r2SCAN predicts that a (0 1 0)-oriented MoHfTi$_2$C$_4$ surface (space group C2/m) (6.2 Å film) has a mean density of states in a window of roughly ±0.2 eV centred on E$_F$ of 0.343 states/eV per atom.
MGGAC predicts that ruthenium(III) iodide (space group P$\bar{3}$1m) has a mean density of states in a window of roughly ±0.2 eV centred on E$_F$ of 0.788 states/eV per atom, a spin polarization near the Fermi level of -91.23 % and a max. atomic spin moment m$_s$ of 0.629 μB.
HSE06 predicts that the (110) surface of La5Se4S (space group I4/mmm) (9.0 Å film) (remark: doubtful) has a mean density of states in a window of roughly ±0.2 eV centred on E$_F$ of 0.298 states/eV per atom.
MS-PBEl predicts that a (0 1 0)-oriented Ni$_3$Y$_2$B$_6$ surface (space group Cmmm) (12.9 Å film) has a mean density of states in a window of roughly ±0.2 eV centred on E$_F$ of 0.488 states/eV per atom.
r2SCAN-L predicts that AlIn$_2$NiIr$_2$Ti$_3$ (space group Amm2) has a mean density of states in a window of roughly ±0.2 eV centred on E$_F$ of 0.312 states/eV per atom.
PBEsol predicts that a (1 0 0)-oriented In$_5$AgAu$_3$ surface (space group I$\bar{4}$m2) (9.2 Å film) has a mean density of states in a window of roughly ±0.2 eV centred on E$_F$ of 0.417 states/eV per atom.
HISS gives a (0 0 1)-oriented Cu$_3$Ag$_4$ surface (space group C2/m) (15.1 Å film) a mean density of states in a window of roughly ±0.2 eV centred on E$_F$ of 0.224 states/eV per atom.
optPBE-vdW predicts that the (100) surface of SrYSb (space group I4/mmm) (9.5 Å film) has a mean density of states in a window of roughly ±0.2 eV centred on E$_F$ of 1.088 states/eV per atom.